{"compound": "La5ScZn6", "space_group": "Immm", "method": "r2SCAN meta-GGA", "ωp [eV]": 2.87, "vF,rms [×10⁵ m/s]": 2.65, "λ × ρ0 [×10⁻¹⁶ Ω m²]": 18.5, "lowest Drude plasma frequency [eV]": 2.68, "Drude plasma energy (maximum over directions) [eV]": 3.07, "ρλ product along the best axis [×10⁻¹⁶ Ω m²]": 16.7}
{"compound": "Ca2ScRh7As3", "space_group": "I-4m2", "method": "r2SCAN meta-GGA", "ωp [eV]": 3.25, "vF,rms [×10⁵ m/s]": 3.02, "λ × ρ0 [×10⁻¹⁶ Ω m²]": 15.9, "lowest Drude plasma frequency [eV]": 2.56, "Drude plasma energy (maximum over directions) [eV]": 3.54, "ρλ product along the best axis [×10⁻¹⁶ Ω m²]": 13.7}
{"compound": "Mg2AgAu", "space_group": "P4/mmm", "method": "r2SCAN meta-GGA", "ωp [eV]": 8.23, "vF,rms [×10⁵ m/s]": 13.1, "λ × ρ0 [×10⁻¹⁶ Ω m²]": 9.77, "lowest Drude plasma frequency [eV]": 8.12, "Drude plasma energy (maximum over directions) [eV]": 8.28, "ρλ product along the best axis [×10⁻¹⁶ Ω m²]": 9.60}
{"compound": "Ti3PdC2", "space_group": "P63/mmc", "method": "r2SCAN meta-GGA", "ωp [eV]": 3.56, "vF,rms [×10⁵ m/s]": 2.78, "λ × ρ0 [×10⁻¹⁶ Ω m²]": 11.8, "lowest Drude plasma frequency [eV]": 3.25, "Drude plasma energy (maximum over directions) [eV]": 3.70, "ρλ product along the best axis [×10⁻¹⁶ Ω m²]": 11.1}
{"compound": "AgSc2InTe4", "space_group": "Cmcm", "method": "r2SCAN+rVV10", "ωp [eV]": 0.28, "vF,rms [×10⁵ m/s]": 1.91, "lowest Drude plasma frequency [eV]": 0.21, "Drude plasma energy (maximum over directions) [eV]": 0.35, "ρλ product along the best axis [×10⁻¹⁶ Ω m²]": 862}
{"compound": "Mn3Si5", "space_group": "P-4n2", "method": "r2SCAN meta-GGA", "ωp [eV]": 0.86, "vF,rms [×10⁵ m/s]": 0.92, "λ × ρ0 [×10⁻¹⁶ Ω m²]": 65.6, "lowest Drude plasma frequency [eV]": 0.40, "Drude plasma energy (maximum over directions) [eV]": 1.01, "ρλ product along the best axis [×10⁻¹⁶ Ω m²]": 48.1}
{"compound": "Sc2Ir2Zn", "space_group": "C2/c", "method": "r2SCAN meta-GGA", "ωp [eV]": 2.31, "vF,rms [×10⁵ m/s]": 3.19, "λ × ρ0 [×10⁻¹⁶ Ω m²]": 32.8, "lowest Drude plasma frequency [eV]": 2.14, "Drude plasma energy (maximum over directions) [eV]": 2.59, "ρλ product along the best axis [×10⁻¹⁶ Ω m²]": 27.6}
{"compound": "Pd7Pt3Cu2", "space_group": "P2/m", "method": "r2SCAN meta-GGA", "ωp [eV]": 4.58, "vF,rms [×10⁵ m/s]": 3.12, "λ × ρ0 [×10⁻¹⁶ Ω m²]": 8.75, "lowest Drude plasma frequency [eV]": 3.53, "Drude plasma energy (maximum over directions) [eV]": 5.83, "ρλ product along the best axis [×10⁻¹⁶ Ω m²]": 5.99}
{"compound": "La2CuAl7", "space_group": "P4mm", "method": "r2SCAN meta-GGA", "ωp [eV]": 2.82, "vF,rms [×10⁵ m/s]": 4.86, "λ × ρ0 [×10⁻¹⁶ Ω m²]": 32.3, "lowest Drude plasma frequency [eV]": 2.52, "Drude plasma energy (maximum over directions) [eV]": 2.96, "ρλ product along the best axis [×10⁻¹⁶ Ω m²]": 30.4}
{"compound": "Sr3LaAl8", "space_group": "P3m1", "method": "r2SCAN meta-GGA", "ωp [eV]": 3.73, "vF,rms [×10⁵ m/s]": 4.96, "λ × ρ0 [×10⁻¹⁶ Ω m²]": 18.8, "lowest Drude plasma frequency [eV]": 3.60, "Drude plasma energy (maximum over directions) [eV]": 3.80, "ρλ product along the best axis [×10⁻¹⁶ Ω m²]": 18.1}
{"compound": "Sr3AgIn3", "space_group": "C2/m", "method": "r2SCAN meta-GGA", "ωp [eV]": 2.84, "vF,rms [×10⁵ m/s]": 3.77, "λ × ρ0 [×10⁻¹⁶ Ω m²]": 28.4, "lowest Drude plasma frequency [eV]": 1.55, "Drude plasma energy (maximum over directions) [eV]": 4.29, "ρλ product along the best axis [×10⁻¹⁶ Ω m²]": 13.8}
{"compound": "La2Pd6AlB", "space_group": "R-3m", "method": "r2SCAN meta-GGA", "ωp [eV]": 2.89, "vF,rms [×10⁵ m/s]": 4.10, "λ × ρ0 [×10⁻¹⁶ Ω m²]": 26.7, "lowest Drude plasma frequency [eV]": 2.73, "Drude plasma energy (maximum over directions) [eV]": 3.18, "ρλ product along the best axis [×10⁻¹⁶ Ω m²]": 21.7}
{"compound": "UAl4", "space_group": "Imma", "method": "r2SCAN meta-GGA", "ωp [eV]": 2.54, "vF,rms [×10⁵ m/s]": 3.84, "λ × ρ0 [×10⁻¹⁶ Ω m²]": 31.6, "lowest Drude plasma frequency [eV]": 2.06, "Drude plasma energy (maximum over directions) [eV]": 3.04, "ρλ product along the best axis [×10⁻¹⁶ Ω m²]": 23.6}
{"compound": "Mg8Pd2Sn3", "space_group": "Cmmm", "method": "r2SCAN meta-GGA", "ωp [eV]": 4.01, "vF,rms [×10⁵ m/s]": 6.84, "λ × ρ0 [×10⁻¹⁶ Ω m²]": 22.4, "lowest Drude plasma frequency [eV]": 2.67, "Drude plasma energy (maximum over directions) [eV]": 4.64, "ρλ product along the best axis [×10⁻¹⁶ Ω m²]": 16.2}
{"compound": "Y2TiAl3", "space_group": "R-3m", "method": "r2SCAN meta-GGA", "ωp [eV]": 1.55, "vF,rms [×10⁵ m/s]": 2.68, "λ × ρ0 [×10⁻¹⁶ Ω m²]": 60.0, "lowest Drude plasma frequency [eV]": 1.47, "Drude plasma energy (maximum over directions) [eV]": 1.59, "ρλ product along the best axis [×10⁻¹⁶ Ω m²]": 57.7}
{"compound": "Mn3CoSi", "space_group": "P213", "method": "r2SCAN meta-GGA", "ωp [eV]": 1.92, "vF,rms [×10⁵ m/s]": 1.87, "λ × ρ0 [×10⁻¹⁶ Ω m²]": 28.5, "spin polarization P of the electric current [%]": 29}